According to ωB97X-D3(BJ), the transition state for gas-phase ligand exchange between CuCl and GeH₄ to give CuH and GeH₃Cl (on the singlet surface) has an absolute value of the imaginary frequency of 148 cm⁻¹, a Cu–Ge distance for the extra bond between the two reactants of 2.37 Å, a Cu-Ge Mayer bond order (extra bond between the reactants) of 0.55 and a q_Hirshfeld (first reactant fragment) of 0.05 e.
According to r²SCAN+rVV10, the band of the O-H stretch of hydrogen-bonded OH bonded to Al and Hf (one mode per cell) at the reacting site after the step O-H* + Hf(NMe2)4 → O-Hf(NMe2)3* + HNMe2 on AlN(101̄0) with 1 ML OH atop surface Al and 1 ML H atop surface N (one per site) (in-plane cell area of 0.9 nm²) (remark: the product may have lower forms) has an average length of the stretching bonds of 0.976 Å and a H-bond contact distance between H and O of 1.98 Å.
At the harmonic transition-state theory on r²SCAN+rVV10//rev-vdW-DF2 level, the elementary step *SiBrI → *SiI + *Br over Sc/Si-terminated ScSi(010) (lattice parameters ordered c < a < b) (remark: the same calculation in rev-vdW-DF2 missed its lab check on barriers; no saddle was found on the path; further bonds break past the saddle) shows a 200 °C forward rate constant, log10(k/s⁻¹) of 11.1, a 300 °C forward rate constant, log10(k/s⁻¹) of 11.5, a 400 °C forward rate constant, log10(k/s⁻¹) of 11.8 and a log10 of the reverse reaction rate per site in s⁻¹ at unit coverages and 300 °C of -4.3.
At the DD-r²SCAN level, the complex formed by an O vacancy and an O vacancy (V_{O}–V_{O}) in m-hafnium dioxide (O sites: CN = 4 to Hf, d_avg = 2.20 Å, and CN = 3 to Hf, d_avg = 2.08 Å, M = 1 μB (q = +1), 0 μB (q = 0)) (remark: such values missed their lab check) shows a relaxation energy in charge state +1, from the equilibrium geometry of charge state 0 of 0.80 eV, a Huang–Rhys S of the final charge state +1 after a vertical transition at the geometry of charge state 0 of 26, a 1D effective phonon energy ħΩ, charge +1, +1/0 CCD of 23 meV, a relaxation energy in charge state 0, from the equilibrium geometry of charge state +1 of 0.77 eV, a Huang–Rhys S of the final charge state 0 after a vertical transition at the geometry of charge state +1 of 26 and a 1D effective phonon energy ħΩ, charge 0, +1/0 CCD of 22 meV.
At the ωB97M-V/C-PCM//B3LYP-D4 level, aqueous Ti-O scission with HF as the etching species (TiF₃-OTi(OH)₃ cluster for TiO₂) (explicit solvation by 3 further H2O, 1 mol dm⁻³ etchant, mechanism in which the metal first coordinates the new ligand) (remark: this method missed its lab check; the change with temperature is unreliable; the metal has fewer neighbors than in many solids, so may react far more easily than its film; the metal may hold too few waters; ωB97M-V's barriers on metals are below measured ones; forms with a further bridge, which can be much lower, were left out) shows a base-10 logarithm of the per-bond Eyring rate in s⁻¹ at 80 °C and an etchant concentration of 1 mol L⁻¹ of 5.2.
According to rev-vdW-DF2, the reaction Al(CH3)2Cl* → Al(CH3)Cl* + CH3* on Al-terminated RuAl(100) precovered with 3.1 (Cp) per nm² (in-plane cell area 1.61 nm²) (remark: this method missed its lab check on clean surfaces' barriers; the saddle has no imaginary mode on a rigid slab) has an activation energy from the adsorbed reactant of 1.24 eV.
According to PBE0-D3(BJ)/SMD//B3LYP-D4 with no outer waters, the aqueous equilibrium [TaO(OH)4(H2O)]⁻ + C2H4O3 ⇌ [Ta(C2H2O3)(OH)4]⁻ + 2 H2O (ligand, in any protonation state: glycolate) (remark: not checked against measurements, and ωB97M-V/SMD's mean absolute error on binding constants is 9.3 log units) has a logarithmic equilibrium constant log K at 25 °C of 11.9.
According to RPBE//r²SCAN+rVV10, the etch step (*Ge)2(*GeH)Ge• + COF2(g) → (*Ge)2(*GeH)GeF + COF(g) (the dangling bond taking F from COF2) on germanium (100) surface in the 2×1 reconstruction with one hydrogen atom at each end of every dimer (simulation cell of 1.28 nm²) (remark: not checked against measurements) has a ΔE_ads prior to reaction (< 0 when bound) of 0.17 eV, a ΣE(isolated products) − ΣE(isolated reactants) of 0.46 eV, an energy of the adsorbed products relative to the separated reactants of 0.59 eV and a desorption energy E_des of the volatile product of -0.13 eV.
At the DFT (r2SCAN) level, an O atom (bonded to 4 In; 2.78 Å from the defect) at an O vacancy holding two H (charge 0; as two H on metals; the missing O was bonded to 2 In and 1 Zn; nearest metals Zn at 1.9 Å, In at 2.2 Å, In at 2.4 Å, Zn at 3.2 Å and In at 3.4 Å) in amorphous In-Zn mixed oxide with a molar In-to-Zn ratio of 5:1 (remark: not checked against measurements; a learned potential made the glass; the structure isn't a minimum in HSE06; with the core hole its sign may differ) shows an initial-state oxygen 1s core-electron binding energy minus its mean value in the film without defects of -0.04 eV and an initial-state O 1s core-level shift (CLS) from the same atom's binding energy in the pristine structure of 0.01 eV.
According to DFT (r2SCAN), a Ga atom (neighbours O at 1.81, 1.84, 1.85 and 1.88 Å; nearest metal Ga at 2.99 Å; 2.52 Å from the defect) at interstitial H (charge +1; as a hydroxyl; nearest metals Ga at 2.3 Å, Ga at 2.5 Å, Ga at 2.7 Å, In at 2.9 Å and In at 3.1 Å) in amorphous In-Ga mixed oxide with a molar In-to-Ga ratio of 1:5 (remark: not checked against measurements; a learned potential made the glass; without the cell's charged background, about 0.2 eV higher per unit of positive charge; with the core hole its sign may differ) has an initial-state gallium 1s core-electron binding energy minus its mean value in the film without defects of -0.04 eV and an initial-state Ga 1s core-level shift (CLS) from the same atom's binding energy in the pristine structure of 0.47 eV.
At the LAK on r²SCAN geometries level, an O atom (bonded to 4 Zn; 3.24 Å from the defect) (the lower in coupling of 2 such) at an O vacancy (charge 0; the missing O was bonded to 4 Zn; nearest metals Zn at 1.5 Å, Zn at 1.5 Å, Zn at 1.9 Å, Zn at 2.4 Å and Zn at 3.4 Å) in amorphous Ga-Zn mixed oxide with a molar Ga-to-Zn ratio of 1:5 (remark: such values missed their lab check; a learned potential made the glass) shows a ¹⁷O quadrupolar coupling constant C_Q of 1.59 MHz.
According to LDA on PBEsol geometries, amorphous Rh35Ta65 (melt-quenched) (remark: a learned potential made the glass) has a D(EF) of 0.85 states/(eV atom).